Computed values

At the DFT (PBEsol) level, delta′-niobium nitride ((0001) biaxial strain, ε = -2.4%) shows a phonon-limited in-plane resistivity ρab at 300 K of 15.97 μΩ·cm, a ρph(300 K) along c of 13.09 μΩ·cm, a dimensionless electron–phonon coupling λel-ph of 0.165 and a 300 K electron mean free path of 17.38 nm. When unstrained NbN (fcc, Fm-3m) is measured, the resistivity is 78 μΩ cm. When unstrained NbN (phase not stated) is measured, the resistivity is 78 μΩ cm and the electron–phonon coupling constant is 0.95 (femtosecond pump-probe reflectivity).

According to DFT (PBEsol), sudburyite (palladium antimonide) (space group P63/mmc) has a direction-averaged ρλ of 10.16 10⁻¹⁶ Ω m², a basal-plane ρλ of 10.07 10⁻¹⁶ Ω m², a ρλ along the c-axis of 10.36 10⁻¹⁶ Ω m², a Poisson's ratio (Hill) of 0.370, a polycrystalline longitudinal sound velocity of 4.239 km/s and a polycrystalline transverse sound velocity of 1.926 km/s.